Compound & Symmetry & Theory & Formation energy [eV/atom] \\
\hline
VNiRh4Ga2 & P4/mmm & PBEsol & -0.5 \\